Simulation summary

cubic Rb4PaU3S12 (Im-3m) / HSE06 hybrid DFT / calculated VBM–CBM gap: 1.64 eV
tetragonal Sc4TiN5 (I4/mmm) / r2SCAN meta-GGA / imaginary part of the dielectric constant due to interband transitions at 0.5 eV: 25 / imaginary part of the dielectric constant due to interband transitions at 0.75 eV: 8.5 / imaginary part of the dielectric constant due to interband transitions at 1 eV: 3.1 / imaginary part of the dielectric constant due to interband transitions at 1.25 eV: 1.7 / imaginary part of the dielectric constant due to interband transitions at 1.5 eV: 1.3 / imaginary part of the dielectric constant due to interband transitions at 2 eV: 1.5
hexagonal Y6CuSb2 (P-62m) / r2SCAN+rVV10 / local magnetic moment on Cu: 0.07 μ_B
tetragonal Cu4Au5 (I4/mmm) / r2SCAN meta-GGA / calculated E_gap with SO coupling: 0.00 eV
trigonal Ti2Rh3Sn (P-3m1) / r2SCAN meta-GGA / occupation n_5p per Sn atom: 3.0 / barycentre of the filled part of the Sn 5p band referenced to the Fermi energy: -4.07 eV
hexagonal SrAgBi (P6_3/mmc) / r2SCAN+rVV10 / lightness in the CIE L*a*b* color space: 80 / a* value: -7 / colour coordinate b*: 1 / C* value in CIELAB color space: 7
monoclinic Ba2TbAg5S6 (C2/m) / r2SCAN meta-GGA / ΔHf: -1.25 eV/atom
tetragonal Ni2IrCu (P4/mmm) / r2SCAN meta-GGA / unsigned on-site spin magnetic moment (Ni, w/ SOC): 0.63 μ_B / unsigned on-site spin magnetic moment (Ir, w/ SOC): 0.56 μ_B
triclinic C9H11N3O3S2 (P-1) / r2SCAN+rVV10 / average Bader charge of C: 0.20 e / average Bader charge of H: 0.16 e / average Bader charge of O: -1.37 e / average Bader charge of N: -1.36 e / average Bader charge of S: 2.34 e
orthorhombic HfTaW (Imma) / r2SCAN meta-GGA / real part of the dielectric function at 633 nm: 11 / imaginary permittivity ε″ at 633 nm: 26
monoclinic Cu2O(AsO4) (Pc) / r2SCAN meta-GGA / C44: 31.7 GPa / C55: 38.1 GPa / C66: 38.0 GPa / C15: -1.3 GPa / C25: 1.8 GPa / C35: 2.2 GPa
MgRh2IrO6 (R3) / r2SCAN meta-GGA / ∂Eg/∂p: 1.5 meV/GPa / calculated hydrostatic deformation potential of the gap (dE_g/dlnV): -0.32 eV / calculated logarithmic volume derivative of the minimum direct bandgap: -0.40 eV / slope of ln(magnetic moment) vs. ln(volume): 0.53 / inverse volume compressibility: 217 GPa
Bi2In4S9 (P-3c1) / r2SCAN meta-GGA / occupation n_3p per S atom: 4.7 / occupied S 3p band center relative to the valence band maximum: -2.28 eV
monoclinic CsErP4O12 (P2_1/c) / r2SCAN meta-GGA / ΔHf: -2.68 eV/atom
monoclinic CrAu5 (Cm) / r2SCAN meta-GGA / plasma energy ħω_p: 5.21 eV / square root of the mean-square Fermi velocity: 7.50 ×10⁵ m/s / figure of merit ρ0λ: 14.4 ×10⁻¹⁶ Ω m² / minimum plasma frequency: 4.94 eV / maximum plasma energy ħω_p: 5.41 eV / ρλ product along the best axis: 13.4 ×10⁻¹⁶ Ω m²
C5H14N2O7Se2V (P21) / HSE06 hybrid DFT / calculated minimum direct band gap: 4.07 eV
Fr2CdH4 (Pnma) / r2SCAN meta-GGA / E above hull: 0.0 meV/atom / density ρ: 5.37 g/cc / formation enthalpy with spin-orbit coupling: -0.223 eV/atom
rhombohedral AcAlF6 (R-3m) / r2SCAN meta-GGA / r2SCAN-calculated gap in the absence of spin-orbit effects: 8.53 eV
YNiZnSi2 (I-4m2) / r2SCAN meta-GGA / occupation n_3p per Si atom: 3.3 / barycentre of the filled part of the Si 3p band referenced to the Fermi energy: -3.85 eV
triclinic C7H10I2N2OSe (P-1) / r2SCAN+rVV10 / calculated VBM–CBM gap: 2.29 eV
monoclinic ZnMn5Cl12 (C2/m) / HSE06 hybrid DFT / size of the largest magnetic moment inside any manganese atomic sphere: 4.51 μ_B
tetragonal ZrCu2Si2 (I4/mmm) / r2SCAN meta-GGA / nearest-neighbour Si–Si distance: 2.28 Å / closest Cu–Si contact distance: 2.34 Å / closest Zr–Si contact distance: 2.88 Å
Ba4In6O13 (Iba2) / r2SCAN meta-GGA / me*: 0.29 m_0
tetragonal NiAuGa4 (P4/mmm) / r2SCAN meta-GGA / unsigned quadrupole coupling constant (QCC) of Ga: 19.3 MHz / highest ν_NQR(Ga): 11.0 MHz
rhombohedral Na3Dy3HfS8 (R-3m) / r2SCAN meta-GGA (remark: 4f levels left out) / E above hull: 0.0 meV/atom / density ρ: 4.66 g/cc / formation enthalpy with spin-orbit coupling: -2.073 eV/atom
RbSm2Ag3Se5 (Cmcm) / HSE06 hybrid DFT (remark: 4f levels left out) / calculated VBM–CBM gap: 1.99 eV
orthorhombic YScCr2O8 (F222) / r2SCAN+U shifted to the HSE06 gap / real part of the refractive index for E ∥ a at 589 nm: 2.96 / refractive index along the b axis at 589 nm: 2.99 / index of refraction for c-polarized light (589 nm): 3.03
tetragonal ordered Ba0.5Sr0.5Ga (P4/mmm) / r2SCAN meta-GGA / real part of the dielectric function at 633 nm: -5.8 / imaginary permittivity ε″ at 633 nm: 15
monoclinic LaAsP (P2_1/c) / HSE06 hybrid DFT / calculated VBM–CBM gap: 0.33 eV
orthorhombic Y2Co2Al (Immm) / r2SCAN meta-GGA / average on-site plus induced spin moment μs per Co: 1.13 μ_B
monoclinic Fe2Pd5Pt2 (C2/m) / r2SCAN meta-GGA / B0: 199 GPa
orthorhombic Nb3Ni4Ge4 (Immm) / r2SCAN meta-GGA / mean atomic volume: 14.0 Å³ per atom